non-polar orthorhombic (Pbcn) HfO2 with S on 3.12% of the anion sites (stress-free, Hf32O62S2 cell) was studied in r2SCAN+rVV10, where its mean qB(Hf) equals 2.72 e, its mean qB(O) equals -1.37 e and its mean qB(S) equals -1.19 e. Within HSE06-D3(BJ)//r2SCAN+rVV10 with a CCSD(T) cluster correction, the etch step (*Si)(*SiF)2SiF + HCl(g) → (*Si)(*SiF)SiClF + *SiHF (HCl breaking the Si-Si chain bond) on Si(110), with one F on each top Si atom (1.25 nm² cell) (remark: r2SCAN+rVV10 missed its lab check on barriers) is found to have a ΔE‡ relative to the adsorbed reactants of 2.26 eV, a transition state energy ETS referenced to the free reactants of 2.09 eV, an energy barrier for the reverse reaction of 1.87 eV and an overall Ea (max. rise from any state to a later state) of 2.26 eV. Within r2SCAN meta-GGA, Fe on the B site in zinc-blende BN (charge state -2, 3 unpaired electrons) is found to have an isotropic on-site force constant of Fe of 27.1 eV/Å². The recoil ejection of HfF2 from the surface of initially bare monoclinic HfO2(-111), then modified (O replaced by 2 F: 10.7 per nm²) (kick along the outward normal to the group HfF2 as a whole, which has 4 Hf-F bonds to the surface and whose Hf lies 1.63 Å below the highest atom, 1.31 nm² cell at 0 K) was studied in HSE06 on r2SCAN geometries (remark: not checked against measurements), where its frozen-fragment dissociation energy for loss of neutral HfF2 equals 16.30 eV. an O vacancy near the interface of SiO2 on the polar faces of 4H-SiC (5.6 Å into the amorphous SiO2 from interface 2, the C face, (000-1), of 4H-SiC against SiO2, total charge 0, reaction: Si-Si + a free H atom → Si• + H-Si, or a bridge of H) was studied in r2SCAN meta-GGA (remark: one path at one site in one model; not checked against measurements), where its relative energy of the initial state, neutral site plus free H atom as reference equals -0.06 eV, its ETS relative to the isolated neutral site and a free H atom equals 0.05 eV and its relative energy of the final state, neutral site plus free H atom as reference equals -1.15 eV. Within LDA on r2SCAN+rVV10 geometries, an unsupported (101) nanosheet comprising 5 cationic layers of t-Hf0.5Zr0.5O2 (P42/nmc) (hkl relative to a 3.6 Å × 3.6 Å × 5.2 Å cell, alternating Hf and Zr cation planes, each surface covered with 3 HCl per 45 Å² cell) (remark: not checked against measurements; the bare film is only metastable; it may have no barrier to the lower form; only metastable) is found to have a [E(slab + n HCl) − E(bare slab) − n E(HCl)]/n of -1.621 eV. Ge on Y's site next to a vacancy of O in cubic Y2O3 (Ia-3) (charge -1, on the Y site with 6 O at 2.25 to 2.33 Å) was studied in r2SCAN meta-GGA (remark: such values missed their lab check), where its initial-state O 1s core-level shift ΔEB with respect to the perfect crystal for the atom at 2.3 Å from the defect centre equals 0.43 eV, its initial-state O 1s core-level shift ΔEB with respect to the perfect crystal for the atom at 2.4 Å from the defect centre equals 0.37 eV, its initial-state O 1s core-level binding-energy shift relative to the perfect crystal, averaged over 2 atoms 2.9 Å from the defect center equals -0.76 eV, its initial-state O 1s core-level shift ΔEB with respect to the perfect crystal for the atom at 3.4 Å from the defect centre equals -0.11 eV, its initial-state O 1s core-level shift ΔEB with respect to the perfect crystal for the atom at 3.5 Å from the defect centre equals 0.02 eV and its initial-state O 1s core-level shift ΔEB with respect to the perfect crystal for the atom at 3.6 Å from the defect centre equals -1.06 eV. An O atom (neighbours Zn at 2.03 Å (which has 4 O), In at 2.15 Å (5 O), In at 2.21 Å (5 O), In at 2.28 Å (6 O); 2.7 Å from the defect) at an O vacancy (charge 0; the missing O was bonded to 1 In and 3 Zn; nearest metals Zn at 1.7 Å, Zn at 1.8 Å, Zn at 2.1 Å, In at 2.2 Å and Zn at 2.9 Å) in amorphous In-Zn oxide (In:Zn = 1:5) (1 eV broadening, energy scale calibrated to ZnO's measured peak) was studied in r2SCAN with a full core hole (remark: not checked against measurements; a learned potential made the glass; it may ionize in a larger cell), where its peak absorption cross section at the oxygen K edge (1st peak out of 3) equals 1.08 Mb, its O K-edge absorption cross section at the 2nd of 3 peaks equals 0.76 Mb and its oxygen K-edge X-ray absorption cross section at peak 3 of 3 equals 0.49 Mb. An O atom (bonded to 1 In, 2 Ga and 1 Zn; 3.61 Å from the defect) at interstitial H (charge -1; as a hydroxyl; nearest metals In at 2.3 Å, Ga at 2.5 Å, Ga at 2.6 Å, Ga at 2.7 Å and Zn at 3.0 Å) in amorphous indium gallium zinc oxide with an atomic ratio of In:Ga:Zn = 2:3:1 was studied in r2SCAN meta-GGA (remark: such values missed their lab check; a learned potential made the glass; metals trap two of the electrons, and in HSE06 such forms are almost never as stable as charge +1; includes a lasting rearrangement of the glass), where its ¹⁷O QCC (C_Q) equals -2.57 MHz and its quadrupole asymmetry parameter η equals 0.84. Within DD-r2SCAN, Al on Si's site next to C on Si's site in α-quartz SiO2 (P3221) (net spin 2 μB at charge +1 and 1 μB at charge 0) (remark: the carrier changes its orbital on the way; such barriers missed their lab check, and real ones can be far lower) is found to have a Marcus hole-capture barrier, q = 0 of 0.03 eV. the aqueous cleavage of the Ge-Ge bond of GeH(GeH3)2-GeH3 (a cluster model of germanium) by HF with H3O⁺ (3 explicit H2O added, c(etchant) = 1 mol/L, etchant parts already associated, dissociative) was studied in LC-ωPBE-D3(BJ)/SMD//B3LYP-D4 (remark: this method missed its lab check; a structure keeps a stray imaginary mode), where its G(reactant complex) − G(separated reactants) at 25 °C equals 26.2 kJ mol⁻¹. Within PBEsol ΔSCF on r2SCAN+rVV10 geometries, a Mo atom (in F4Mo; bonded to 4 F, and to 2 Ta of the surface) of reacted MoF6 (split into F4Mo (on Ta) and 2 × F (on Ta)) on bare (110)-oriented tantalum surface (surface coverage 0.81 nm⁻²) (remark: not checked against measurements; other products may be lower; less sure for a transition metal in a compound) is found to have a work-function-corrected Mo 3d5/2 binding energy shift vs. Mo with 6 bonded F neighbours in MoF6 vapour (Φ of the adsorbate-free surface added) of -9.80 eV. Within r2SCAN meta-GGA, a Cl interstitial in Rh1 Si1 (Pnma) (competing low-energy geometry, Cl_Si plus the kicked-out Si in an off-lattice position, Cl coordination: 6 Rh + 1 Si, d(Cl–nearest ideal Si site) = 0.48 Å) (remark: not checked against measurements) is found to have a relative energy E_rel with respect to the site most favoured by r2SCAN (Cl with 4 Rh and 3 Si neighbours, host Si pushed off its lattice site, no zero-point correction) of 0.04 eV. Within rev-vdW-DF2, IrF6(ads) → IrF5(ads) + F(ads) on Si-terminated IrSi(011), axes b < a < c, at an Si precoverage of 7.6 nm⁻² (1.57 nm² surface supercell) (remark: the surface itself rearranges; further bonds break past the saddle) is found to have a breaking Ir-F bond distance at the TS of 2.44 Å, a ν‡ (magnitude of the imaginary frequency, fixed slab) of 165 cm⁻¹, a net Bader charge on the adsorbate in the activated complex of -2.61 e and an E_ZPE(TS) − E_ZPE(IS) of -0.03 eV. Within r2SCAN meta-GGA, InAs (F-43m) (under a constant hydrostatic pressure of 4 GPa, in tension along [111], other stresses relaxed, stress and strain counted from the hydrostatic state) is found to have a true tensile stress σ at ε = 25% of 14.3 GPa. The band of the skeletal bend at C bonded to three C and Ru (mixed with the rock of CH3 bonded to C; the highest in wavenumber of 3 such; one mode per cell) at the reacting site after the step Ru(dmbd)(CO)3 → Ru(dmbd)(CO)2* + CO* (dmbd = 2,3-dimethylbutadiene) on W(110) with no preadsorbed species (1.1 nm² supercell) was studied in DFT (PBEsol) (remark: such values missed their lab check in r2SCAN+rVV10; the product may have lower forms), where its harmonic frequency ω equals 581 cm⁻¹. thermal ALD of TiSi2 on Si/Ti-terminated C54-TiSi2(131) (axes a < b < c) from Ti(C6H6)2, then Si2Cl6, then H2 (doses: 10 Pa for 2 s then 100 Pa for 10 s then 100 Pa for 10 s, with 5 s purges) was studied in a mean-field microkinetic model on r2SCAN+rVV10//rev-vdW-DF2 (worse than guessing on published processes) (remark: this model missed its lab check; the model has no sink for the precursor's carbon, so any that stays limits growth; no growth of TiSi2, with solid TiC favoured; that may be false, as this functional puts deposition too far uphill; not yet steady), where its net Si growth per cycle at 300 °C equals 0.00 atoms/nm² and its net Ti growth per cycle at 300 °C equals 0.058 atoms/nm². layered hexagonal (held flat) Al0.67Sc0.33N with Si on 2.08% of the cation sites and C on 2.08% of the anion sites (stress-free, one quasi-random Al31Sc16SiCN47 cell) was studied in r2SCAN+rVV10 (remark: the same calculation in HSE06 missed its lab check), where its theoretical bandgap (counting any defect levels) equals 1.71 eV. intermediate 2 of the Si(NH2)2(OH)-NHSiH3 + HF reaction (Si–N cleavage, aqueous, silicon nitride cluster model) (6 further explicit waters, etchant at 1 mol/L, associative path; at this point: adduct) was studied in ωB97M-V/SMD//B3LYP-D4, where its Wiberg index of the scissile Si–N bond to the leaving group equals 0.76, its IAO-derived charge of the silicon center equals 1.76 e and its q_IAO(leaving N) equals -1.18 e. Si3Ge (P-4m2) with Sb on 0.521% of the Si sites (1.9×10²⁰ cm⁻³) (ordered alloy, periodic array of neutral dopants, site beside 2 Si and 2 Ge, at the undoped r2SCAN lattice, site symmetry mm2, no spin-orbit coupling) was studied in r2SCAN meta-GGA (remark: not checked against measurements; another form is close in energy, and other methods may prefer it), where its impurity scattering potential for electrons (rms matrix element times cell volume) at q = 0.40 Å⁻¹ and 0.20 eV from the conduction band edge equals 35 eV Å³. an α-In2Se3-structured In2O3 single layer (coherent reversal path at constant lattice) was studied in DFT (PBEsol) (remark: not checked against measurements), where its switching energy barrier equals 0.79 meV per 5-atom cell. an added Co atom in a-SnO2 (+3 charge state, average over supercells) was studied in r2SCAN meta-GGA (remark: a learned potential made the glass), where its Q_Bader(Co) at the initial minimum of the migration path equals 1.59 e, its M_tot at the migration IS equals 3 μB, its distance from Co to its nearest atom at the start of migration equals 1.84 Å and its network deformation energy of the glass in the initial configuration of the diffusion hop equals 3.53 eV. Ir on the Ti site in antiferrodistortive SrTiO3 (N↑ − N↓ equivalent to 3 μB at q = +2 and 2 μB at q = +1) was studied in HSE06 hybrid DFT (remark: depends on the cell's size; may include a distortion of the host itself; such values missed their lab check), where its Franck–Condon energy EFC in final charge state +2, from the ground-state geometry of initial charge state +1 equals 0.86 eV, its Huang–Rhys factor in charge state +2, starting from the geometry of charge state +1 equals 17, its accepting-mode phonon energy ħΩ for charge state +2, along the +2/+1 configuration coordinate equals 41 meV, its Franck–Condon energy EFC in final charge state +1, from the ground-state geometry of initial charge state +2 equals 0.89 eV, its Huang–Rhys factor in charge state +1, starting from the geometry of charge state +2 equals 17 and its accepting-mode phonon energy ħΩ for charge state +1, along the +2/+1 configuration coordinate equals 44 meV. chlorine substituting for oxygen in amorphous indium gallium zinc oxide (In:Ga:Zn = 1:4:1) (mean value over the sites) was studied in HSE06 hybrid DFT (remark: a learned potential made the glass; not checked against measurements; the sites that gave a value needn't be typical), where its V_O filling energy per ½Cl2 (charge 0 vacant, +1 occupied, εF at the CBM, negative if energy is released) equals -1.52 eV and its V_O filling energy per ½Cl2 (charge +2 vacant, +1 occupied, εF at the CBM, negative if energy is released) equals -2.05 eV. Ru(tmm) adsorbed on Al/Ru-terminated RuAl(110) (tmm: trimethylenemethane) was studied in r2SCAN+rVV10//rev-vdW-DF2 (remark: the same calculation in rev-vdW-DF2 missed its lab check; the slab's lower magnetic state isn't used), where its reaction energy of formation from solid ruthenium, gaseous CH4 and gaseous H2 equals 4.13 eV. decomposition of adsorbed CCCH2CC(O)O to adsorbed CCH2CC(O)O and adsorbed atomic carbon on the Ir(100) surface was studied in RPBE//rev-vdW-DF2, where its forward barrier Ea,fwd, referenced to the adsorbed reactant equals 0.84 eV. Within rev-vdW-DF2, the reaction SiCl* + H* → HCl* + Si* on Si/Ti-terminated Ti5Si3(0001) (remark: not checked against measurements; the program warned about an electronic state) is found to have a ΔEr (each adsorbed species calculated separately) of 2.22 eV. interstitial O near the a-Al2O3/a-InGaZnO4 interface (6.0 Å into amorphous InGaZnO4 from interface 2, bonded to 2 O at charge +2 and to 1 Ga + 3 In + 1 Zn at charge -2) was studied in HSE06 hybrid DFT (remark: one site in one model), where its total spin moment in charge state -2 equals 0.00 μB, its minimum bond length at the O atom (O–Zn bond), charge state -2 equals 2.018 Å and its IAO charge on the oxygen atom (q = -2) equals -0.95 e. Within HSE06 hybrid DFT, N on the O site adjacent to Zn on the Sn site in rutile SnO2 (P42/mnm) (charge +2, spin 1/2, about C1 symmetry, nucleus: O with 1 N at 1.35 Å and 2 Sn at 2.14 to 2.30 Å, 1.35 Å from the atom with the most spin) is found to have a site-projected net spin of p character (PAW sphere) of 0.141 electrons. HCOO on MeCp-covered Rh(111) (MeCp coverage 1.9 nm⁻²) (1.57 nm² surface supercell) was studied in rev-vdW-DF2 (remark: this method missed its lab check on clean surfaces), where its ΔE_form with H2O, CH4 and H2 gases as the energy reference equals 1.02 eV. a 4-atom In cluster on bare β-Si3N4(0001) (lowest form found, unreacted with the surface) was studied in rev-vdW-DF2 (remark: the same calculation in r2SCAN+rVV10 missed its lab check; the surface is metastable, as it has a lower form), where its energy gain per atom on clustering of isolated adatoms (positive if clustering is favourable) equals 0.18 eV, its single-atom removal energy, referenced to an isolated adatom on the surface equals 0.63 eV, its average energy per atom needed to remove all atoms of the cluster from the surface to vacuum as free atoms equals 3.07 eV and its splitting energy into 2-atom + 2-atom adsorbed clusters equals -0.39 eV. Within DFT (PBEsol), an isolated W atom adsorbed on graphene at +3% biaxial strain (remark: the same calculation in r2SCAN+rVV10 missed its lab check on metal adatoms; functionals disagree on its spin) is found to have an atomic adsorption energy with respect to the isolated atom (negative means binding) of -1.525 eV.